formula; symmetry; case; functional; computed energy gap [eV]
IrCo₇Ni₂; C2/m, No. 12; (100) slab, 18.7 Å film; HISS; 0.00
YZnGa₃; I4mm, No. 107; -; DFT (LDA); 0.00